DFT results

Ir2Ni in I4/mmm, (001) surface, 5.4 Å film / vdW-DF3-opt1 / workfunction: 5.8 eV
tetragonal BaZn2Bi2 in I4/mmm, no. 139 / SevenNet-l3i5 (machine-learned potential) / single-crystal elastic constant C11: 36.83 GPa / single-crystal elastic constant C12: 35.61 GPa / single-crystal elastic constant C13: 35.22 GPa / single-crystal elastic constant C33: 54.82 GPa / single-crystal elastic constant C44: 10.33 GPa
Sn3S4Se2, neutral Sn vacancy in a sheet, 36-atom cell / HSE12 (remark: doubtful) / electron affinity: 4.8 eV
monoclinic Sc3GeTe2(010) surface in C2/c, no. 15, 18.1 Å slab / r2SCAN+SOC (remark: doubtful: it includes the strain energy of another functional's geometry) / surface formation energy: 1.4 J/m²
monoclinic ordered HfS1.5Se0.5 in Pm, no. 6, freestanding sheet, 3 monolayers / optB88-vdW (remark: doubtful) / VBM depth below vacuum: 6.2 eV
hexagonal BaCeN2 in P6_3/mmc, no. 194, neutral interstitial N, 32-atom simulation cell / GGA-PBEsol / calculated width of the largest electronic gap close to EF: 0.393 eV / calculated E_LUMO − E_HOMO: 0.000 eV
tetragonal ordered Ta0.5Nb0.5W3 in P4/mmm, no. 123, neutral Ta vacancy, 32-atom simulation cell / PBEsol+DMFT / largest lasting magnetic moment of any d shell in the paramagnetic regime: 0.013 μ_B / largest instantaneous d-electron local moment: 1.695 μ_B
reidite (zirconium silicate), Ru incorporated on the Zr sublattice, substitution level 1/4 / GW (G0W0@HSE06) (remark: doubtful) / calculated width of the largest electronic gap close to EF: 2.512 eV [experiment: undoped ZrSiO4 (body-centred tetragonal, I41/amd): band gap 6.5 eV (approximate experimental value)]